Computed values

Formula & Space group & Case & Theory & Remark & Enthalpy difference with respect to the Ibam structure [meV atom⁻¹] \\
\hline
stishovite (SiO2) & P42/mnm & at 8 GPa & rigid-ion Morse (force field) & doubtful: it includes the strain energy of another functional's geometry & -594.8 \\